Crystal; Case; Method; Remark; Bader partial charge of the reacting magnesium atom at the transition state [e]
TiN(100) surface, no adsorbates or surface termination groups; reaction MgCp2 → Mg(C5H5)* + C5H5* (dissociative adsorption), 1.16 nm² simulation cell; r2SCAN+rVV10; "a structure isn't fully relaxed; the saddle covers only a later part of the step; the saddle may be that of another motion"; 1.40